First-principles data

originally adsorbate-free Ge(100) with buckled dimer rows in p(2×2) order, with 7.8 Cl nm⁻² added by adsorption, removal of one surface atom as GeCl3(g), simulation cell with a 1.28 nm² cross-section parallel to the surface | HSE06//r2SCAN+rVV10 (remark: not checked against measurements; a rebuilt layer, which a real surface needn't reach; an upper bound) | removal energy at the easiest site found, with any ligands taken from the surface: 2.15 eV